Calculated properties

When CaVSi (P4/nmm) is calculated with MACE-MPA-0 (machine-learned potential) (remark: without LO-TO splitting), the ω$_{max}$(Γ) is 267 cm^-1.
We ran r2SCAN on NiCoSi$_4$ (Fd-3m) and found that its electronic DOS in a window of about ±0.4 eV centered on the Fermi energy is 0.166 states/eV per atom and its total energy with respect to the R-3m-ordered phase is 0.014 meV atom⁻¹.
We ran r2SCAN on Ru$_6$Ta$_5$Ti (P2/m) (-2% isotropic strain within the (010) plane) and found that its electronic DOS in a window of about ±0.4 eV centered on the Fermi energy is 0.555 states/eV per atom, its strain energy per atom is 17.21 meV atom⁻¹ and its mean biaxial stress (tension positive) is -9.040 GPa.
We ran SevenNet-l3i5 (machine-learned potential) on Pb2GeS3 (P-3m1) and found that its mean atomic volume is 24.8 Å³ per atom.
When zinc blende CdSe (F-43m) is calculated with PBEsol, the unit cell dimension a is 6.090 angstrom, the D$_{calc}$ is 5.629 g cm⁻³, the nearest-neighbor distance averaged over all atoms is 2.637 angstrom, the minimum first-shell distance around Se is 2.637 angstrom and the maximum first-shell bond length around selenium is 2.637 angstrom. As measured, it has a = 6.05 Å (cubic, 300 K) and a density of 5.74 g/cm³ (zincblende, 300 K).
We ran LDA on a sheet of GeSb2Se4 (-2% biaxial strain in its plane) (remark: doubtful) and found that its electron affinity is 5.49 eV.
We ran r2SCAN on ordered Hf$_{0.5}$Ti$_{0.5}$O$_2$ (P-4m2) (same cell size and shape as HfZrO$_4$) and found that its calculated energy gap is 2.41 eV. Experimentally, Hf0.5Ti0.5O2 (orthorhombic, Pbcn) has an optical gap of 3.42 eV (film, annealed, indirect allowed transition, XPS Hf:Ti 0.38:0.62, optical absorption).
When ordered Ga$_{0.125}$Al$_{0.875}$As (P-4m2) (+1% isotropic strain within the (001) plane) is calculated with r2SCAN, the mean atomic volume is 23.1 Å³ per atom.
When ordered WS$_{1.25}$Te$_{0.75}$ (Pm) (external pressure of 2 GPa) is calculated with SevenNet-0+D3(BJ) (machine-learned potential), the mean atomic volume is 19.3 Å³ per atom.
We ran LDA on CaIn (Pm-3m) and found that its Fermi velocity averaged over the Fermi surface is 8.569 10⁵ m/s, its Voigt–Reuss–Hill shear modulus is 24.74 GPa, its Young's modulus (Voigt–Reuss–Hill average) is 62.38 GPa, its elastic constant C$_{11}$ is 57.00 GPa, its elastic constant C$_{12}$ is 36.74 GPa and its elastic constant C$_{44}$ is 44.27 GPa.
When CaGeF$_4$ (P4/nmm) is calculated with PBE+D3(BJ), the mean atomic volume is 13.8 Å³ per atom.
When PbCdSTe (R3m) (same cell size and shape as CdHgSTe) is calculated with PBE, the directional harmonic mean hole mass ⟨1/m$_h$*⟩⁻¹ is 0.726 m_0.
We ran PBEsol on AlFeMnAs (P2$_1$) (under uniaxial strain of +1% in the [100] direction) and found that its maximum first-shell bond length around manganese is 3.007 angstrom and its mean ε$_{trans}$ is -0.247 %.
We ran MACE-MPA-0 (machine-learned potential) on Al$_3$P$_5$N$_8$ (Pmm2) (remark: doubtful: it includes the strain energy of another functional's geometry) and found that its formation energy from the elements is 0.03 eV per atom.
We ran r2SCAN on VNb$_4$TiN$_6$ (Pmm2) (external pressure of 4 GPa) and found that its maximum first-shell bond length around vanadium is 2.179 angstrom and its relative volume change is -1.242 %.
We ran HSE06 on Pb$_2$Pt$_2$YGd (R3m) and found that its largest on-site spin moment is 6.983 μ_B.